{"compound": "In4NP2As", "space_group": "R3m", "method": "PET-MAD-S 1.6 (machine-learned potential)", "lowest zone-centre optic mode frequency (negative when imaginary) [cm-1]": 37.35}